r²SCAN run on AgO [No. 223], (210) facet (remark: perhaps lowered by a distortion) finished: surface energy per unit area = 0.8 J/m2
GGA-PBEsol run on Y3AlSi5 [I41md], (116) surface finished: surface energy per unit area = 0.8 J/m2
r²SCAN run on Ca₂Te₇O₁₆ [No. 5], (001) facet finished: surface energy per unit area = 0.5 J/m2
r²SCAN run on CdBe₅Se₆ [No. 4], (102) facet finished: surface energy per unit area = 0.4 J/m2
r²SCAN run on PbGeF₆ [No. 148], (101̄0) facet finished: surface energy per unit area = 0.3 J/m2
r2SCAN+U run on MnRh2O4 [Fd-3m], (111) surface (remark: may be polar) finished: surface energy per unit area = 1.6 J/m2
r²SCAN run on Li₅CuBi₂ [No. 115], (101) facet (remark: may be polar) finished: surface energy per unit area = 0.5 J/m2
r2SCAN+rVV10 run on Cs2TeSe2 [Cmc21], (130) surface finished: surface energy per unit area = 0.3 J/m2
r²SCAN run on Pt₂Ga₂Ge [No. 164], (011̄1) facet finished: surface energy per unit area = 0.5 J/m2
r2SCAN+rVV10 run on In4AsP3 [I-42m], (110) surface finished: surface energy per unit area = 0.8 J/m2
r²SCAN run on PrW₂Si₂C [No. 123], (001) facet, alternative slab cut finished: surface energy per unit area = 1.6 J/m2
r2SCAN+rVV10 run on Ag₂CuAsSe₄ [No. 82], (101) facet finished: surface energy per unit area = 0.4 J/m2
r²SCAN run on Hf₂NiPdGe₂ [No. 115], (101) facet, NM calculation finished: surface energy per unit area = 2.0 J/m2
r²SCAN run on spinel MgGa2O4 [Fd-3m], (100) surface finished: surface energy per unit area = 1.3 J/m2
r²SCAN run on Cu3Au-type Pd₃Sn, (211) facet finished: surface energy per unit area = 1.5 J/m2
r²SCAN run on MgPt₆Al [No. 225], (110) facet finished: surface energy per unit area = 1.9 J/m2